DFT results

La4O4BrClI2 (I4mm)
functional: MS2
remark: doubtful: it includes the strain energy of another functional's geometry
mixing enthalpy with respect to P4mm La2O2ClI and P4mm La2O2BrI: 2.961 meV per atom